DFT results

Mn$_2$OSe [I-42d] by DFT-r2SCAN -> density 4.86 g/cm³, cohesive energy 4.36 eV/atom